Simulation summary

BaAu2S2 (I41/amd) / r2SCAN+rVV10 / average QTAIM charge of Ba: 1.51 e / average QTAIM charge of Au: 0.05 e / average QTAIM charge of S: -0.80 e
monoclinic Tl₂MgSn₂S₆ (C2/m) / r2SCAN+rVV10 / average QTAIM charge of Tl: 0.64 e / average QTAIM charge of Mg: 1.70 e / average QTAIM charge of Sn: 1.70 e / average QTAIM charge of S: -1.06 e
UReB4 (Cmmm) / r2SCAN / average QTAIM charge of U: 1.69 e / average QTAIM charge of Re: 0.31 e / average QTAIM charge of B: -0.50 e
tetragonal Nb₂VRu (P4/mmm) / r2SCAN / average QTAIM charge of Nb: 0.58 e / average QTAIM charge of V: 0.34 e / average QTAIM charge of Ru: -1.49 e
tetragonal CsTlGeBr₄ (I4mm) / r2SCAN+rVV10 / average QTAIM charge of Cs: 0.85 e / average QTAIM charge of Tl: 0.73 e / average QTAIM charge of Ge: 0.99 e / average QTAIM charge of Br: -0.64 e
tetragonal CaLa₂SnN (P4/mmm) / r2SCAN+rVV10 / average QTAIM charge of Ca: 1.33 e / average QTAIM charge of La: 1.36 e / average QTAIM charge of Sn: -2.14 e / average QTAIM charge of N: -1.90 e
Rb2SiTeSeS (C2/m) / r2SCAN+rVV10 / average QTAIM charge of Rb: 0.81 e / average QTAIM charge of Si: 2.10 e / average QTAIM charge of Te: -0.99 e / average QTAIM charge of Se: -1.32 e / average QTAIM charge of S: -1.43 e
monoclinic C₁₁H₁₃BrN₂O₂ (P2₁) / r2SCAN+rVV10 / average QTAIM charge of C: 0.23 e / average QTAIM charge of H: 0.24 e / average QTAIM charge of O: -1.23 e / average QTAIM charge of N: -1.24 e / average QTAIM charge of Br: -0.72 e
rhombohedral V₂ZnC (R3m) / r2SCAN / average QTAIM charge of V: 1.16 e / average QTAIM charge of Zn: -0.49 e / average QTAIM charge of C: -1.83 e
rhombohedral Tl₃Y₃PaS₈ (R3̄m) / r2SCAN+rVV10 / average QTAIM charge of Tl: 0.63 e / average QTAIM charge of Y: 2.02 e / average QTAIM charge of Pa: 2.22 e / average QTAIM charge of S: -1.27 e
Ag3SnTe2 (C2/m) / r2SCAN+rVV10 / average QTAIM charge of Ag: 0.13 e / average QTAIM charge of Sn: 0.44 e / average QTAIM charge of Te: -0.41 e
monoclinic C₁₃H₁₂BrF₃O₂ (P2₁) / r2SCAN+rVV10 / average QTAIM charge of C: 0.24 e / average QTAIM charge of H: 0.12 e / average QTAIM charge of O: -1.18 e / average QTAIM charge of Br: -0.07 e / average QTAIM charge of F: -0.68 e
monoclinic Rb₂MgPu₂Se₆ (C2/m) / r2SCAN+rVV10 / average QTAIM charge of Rb: 0.81 e / average QTAIM charge of Mg: 1.69 e / average QTAIM charge of Pu: 1.84 e / average QTAIM charge of Se: -1.17 e
tetragonal BaAgAu₂Sn (I4̄m2) / r2SCAN / average QTAIM charge of Ba: 1.37 e / average QTAIM charge of Ag: -0.06 e / average QTAIM charge of Au: -0.82 e / average QTAIM charge of Sn: 0.32 e
tetragonal BiFeO₄ (I4₁/a) / r2SCAN+U / average QTAIM charge of Bi: 2.60 e / average QTAIM charge of Fe: 1.92 e / average QTAIM charge of O: -1.13 e
FeZn8 (I4/mmm) / r2SCAN / average QTAIM charge of Fe: 0.10 e / average QTAIM charge of Zn: -0.01 e
Sc3Mg2Pd3 (P63/mcm) / r2SCAN / average QTAIM charge of Sc: 1.39 e / average QTAIM charge of Mg: 1.51 e / average QTAIM charge of Pd: -2.40 e
LiTlGe2Cl6 (C2/c) / r2SCAN+rVV10 / average QTAIM charge of Li: 0.92 e / average QTAIM charge of Tl: 0.78 e / average QTAIM charge of Ge: 1.15 e / average QTAIM charge of Cl: -0.67 e
orthorhombic V₆FeIr (Amm2) / r2SCAN / average QTAIM charge of V: 0.51 e / average QTAIM charge of Fe: -0.86 e / average QTAIM charge of Ir: -2.22 e
hexagonal MgNH (P6/m) / r2SCAN / average QTAIM charge of Mg: 1.70 e / average QTAIM charge of N: -1.98 e / average QTAIM charge of H: 0.29 e
tetragonal AgZn₂In₂ (P4/mbm) / r2SCAN / average QTAIM charge of Ag: -0.31 e / average QTAIM charge of Zn: -0.07 e / average QTAIM charge of In: 0.23 e
MgHf3Ni8 (R3m) / r2SCAN / average QTAIM charge of Mg: 1.56 e / average QTAIM charge of Hf: 1.46 e / average QTAIM charge of Ni: -0.74 e
orthorhombic TaCo₃B₂ (Imma) / r2SCAN / average QTAIM charge of Ta: 1.45 e / average QTAIM charge of Co: -0.18 e / average QTAIM charge of B: -0.46 e
orthorhombic Ag₄PoSe (Amm2) / r2SCAN / average QTAIM charge of Ag: 0.20 e / average QTAIM charge of Po: -0.20 e / average QTAIM charge of Se: -0.60 e
Ba2SbTe5 (I4mm) / r2SCAN+rVV10 / average QTAIM charge of Ba: 1.44 e / average QTAIM charge of Sb: 0.33 e / average QTAIM charge of Te: -0.64 e
Y3Ir2PdIn3 (P-62m) / r2SCAN / average QTAIM charge of Y: 1.70 e / average QTAIM charge of Ir: -1.94 e / average QTAIM charge of Pd: -1.24 e / average QTAIM charge of In: 0.00 e
orthorhombic Pd₃PtB (Immm) / r2SCAN / average QTAIM charge of Pd: -0.04 e / average QTAIM charge of Pt: -0.35 e / average QTAIM charge of B: 0.47 e
monoclinic RbCd₃V₃O₁₁ (P2₁/c) / r2SCAN / average QTAIM charge of Rb: 0.88 e / average QTAIM charge of Cd: 1.41 e / average QTAIM charge of V: 2.24 e / average QTAIM charge of O: -1.08 e
cubic Y₂MnTe₄ (Fd3̄m) / r2SCAN+rVV10 / average QTAIM charge of Y: 1.87 e / average QTAIM charge of Mn: 1.03 e / average QTAIM charge of Te: -1.19 e
cubic LaPd₄Bi (F4̄3m) / r2SCAN / average QTAIM charge of La: 1.54 e / average QTAIM charge of Pd: -0.42 e / average QTAIM charge of Bi: 0.12 e
hexagonal VMoTe₄ (P6̄m2) / r2SCAN+rVV10 / average QTAIM charge of V: 1.12 e / average QTAIM charge of Mo: 0.68 e / average QTAIM charge of Te: -0.45 e
orthorhombic MgAlSi (Pnma) / r2SCAN / average QTAIM charge of Mg: 1.57 e / average QTAIM charge of Al: 1.34 e / average QTAIM charge of Si: -2.92 e